Simulation summary

r2SCAN+U run on orthorhombic RbFeCl4 in Cmcm, #63 finished: net magnetic moment μ = 0.00 μ_B/atom